Simulation summary

formula, space group, case, method, electron affinity [eV]
Cd3ZnS2Se2, Cm, "(010) surface, 10.3 Å film", LDA, 4.24
HfNBr, Pmmn, "isolated sheet, thickness of 3 layers", rVV10, 4.00
AlAs, -, "(10-10)-cut slab, thickness ~14 Å, P replacing the outermost As atoms", HSE06, 3.72
Li4AgCl5(100) surface, I4/mmm, film thickness 3.7 Å, PBEsol, 2.66